Calculated properties

With GGA-PBEsol, we obtain for Ta2NbPS10 in Pmm2 (under 0.5 GPa pressure) (remark: doubtful: the cell's symmetry or starting geometry may have kept it from a lower structure) a longest distance from Ta to its first shell of neighbours of 2.660 Å and a change in volume of -0.712 %.